Simulation summary

r²SCAN run on DyMoB4 [Pbam] finished: average electron effective mass = 0.53 m0